Computed values

rev-vdW-DF2 predicts that PtF6* ⟶ PtF5* + F* on a 2.5 nm⁻² H-precovered, Si-terminated PtSi(011) surface (b < a < c) (slab cell with a surface area of 1.58 nm²) (remark: further bonds break past the saddle) has a dTS(Pt-F), breaking bond of 2.36 Å, a modulus of the imaginary harmonic frequency of the transition structure on a rigid slab of 85 cm^-1, a net Bader charge of the adsorbate at the transition state of -2.04 e and a ZPE correction to the forward barrier of -0.02 eV.